At the transition-state theory on optB88-vdW//r²SCAN+rVV10 level, trihydrido(trimethylamine)aluminium adsorbed on a full inhibitor layer of aniline (bound by aniline → C6H6N* + ½ H2; 4.5 per nm²) on bare TiN(100) slab (A = 1.78 nm² per cell) (remark: not checked against measurements; its electronic state is in doubt; with estimated vibrations) shows a log10 of the rate constant of molecular desorption in s⁻¹ (150 °C) of 12.4.
According to transition-state theory on HSE06-D3(BJ)//r²SCAN+rVV10, tetrakis(ethylmethylamido)hafnium adsorbed on α-cristobalite SiO2(101) with 4.9 Cl per nm² (1.63 nm² cell) (remark: not checked against measurements) has a log10 of the rate constant of molecular desorption in s⁻¹ (150 °C) of 10.9 and a log10 of the rate constant of molecular desorption in s⁻¹ (250 °C) of 12.5.
According to transition-state theory on r²SCAN+rVV10, tricarbonyl(trimethylenemethane)ruthenium adsorbed on a full inhibitor layer of thiophene (bound by thiophene → C4H3S* + ½ H2; 4.7 per nm²), less one molecule per cell, on Cu(111) (clean surface) (A = 1.48 nm² per cell) (remark: not checked against measurements; the inhibitors move aside, over an unknown barrier; with estimated vibrations) has a log10 of the rate constant of molecular desorption in s⁻¹ (150 °C) of 12.3.
According to transition-state theory on HSE06-D3(BJ)//r²SCAN+rVV10, H2 adsorbed on amorphous HfO2 surface of 6.7 OH/nm² carrying the O-WF5* product of the WF6 step O-H* + WF6 → O-WF5* + HF (A = 1.19 nm² per cell) (remark: not checked against measurements; one patch of a glass that a learned potential made; the precursor's own reaction is doubtful) has a log10 of the rate constant of molecular desorption in s⁻¹ (150 °C) of 12.9, a log10 of the rate constant of molecular desorption in s⁻¹ (250 °C) of 13.0, a log10 of the rate constant of molecular desorption in s⁻¹ (350 °C) of 13.1 and a log10 of the rate constant of molecular desorption in s⁻¹ (450 °C) of 13.1.